Computed values

1. reaction Ru(C2H5)Cp(CO)* → RuCp(CO)* + C2H5* on Ru(10-11): r2SCAN+rVV10//rev-vdW-DF2 (remark: the same calculation in rev-vdW-DF2 missed its lab check; a bond is so stretched that an adsorbate may be little more than its pieces; the barrier may be far too high, as the path may not begin at the reactant's lowest pose; the path may not begin at the reactant's pose) activation energy from the adsorbed reactant 1.05 eV